Calculated properties

* PtMo (space group P-6m2), with the lattice vectors of MoRu: r2SCAN resistivity–mean free path product in the basal plane 6.217 10⁻¹⁶ Ω m², ρλ figure of merit for c-axis transport 6.284 10⁻¹⁶ Ω m²
* ZnRh2Ta (space group I4/mmm): r2SCAN resistivity–mean free path product in the basal plane 53.11 10⁻¹⁶ Ω m², ρλ figure of merit for c-axis transport 5.695 10⁻¹⁶ Ω m²
* Au2TaScCa (space group I-4m2): PBEsol resistivity–mean free path product in the basal plane 45.70 10⁻¹⁶ Ω m², ρλ figure of merit for c-axis transport 35.69 10⁻¹⁶ Ω m², Poisson's ratio (Hill) 0.415, longitudinal wave velocity of the polycrystalline aggregate 3.394 km/s, shear sound speed (polycrystalline) 1.295 km/s, Debye temperature Θ_D from the average sound velocity 155.2 K
* Sc2PC (space group R-3m), with the lattice vectors of Sc2PO: PBEsol resistivity–mean free path product in the basal plane 9.303 10⁻¹⁶ Ω m², ρλ figure of merit for c-axis transport 11.83 10⁻¹⁶ Ω m²